Simulation summary

[r2SCAN+rVV10] Si(110) surface with all other sites capped by H, band of the Si-H stretch of SiH bonded to three Si (2 modes per cell) at the reacting site after the step SbH3(g) → SbH2* + H* (at two bonded surface atoms (bare Si and bare Si)), cell covering 1.3 square nanometres (remark: not checked against measurements; this method's intensities are noisy on Si and Ge, and weak ones by twofold or more; the product may have lower forms): infrared band strength per cell for out-of-plane polarisation = 15 km/mol
[rev-vdW-DF2] amorphous SiO2 with 4.1 OH/nm², band of the symmetric C-H stretch of CH3 bonded to N (4 modes per cell) at the reacting site before the step O-H* + O-Hf(C5H5)(NMe2)2* → (O)2Hf(C5H5)(NMe2)* + HNMe2 (earlier: HfCp(NMe2)3 binds at O-H and loses NMe2 as HNMe2), cell covering 1.5 square nanometres (remark: not checked against measurements; one small patch, and a learned potential made the glass): infrared band strength per cell for out-of-plane polarisation = 340 km/mol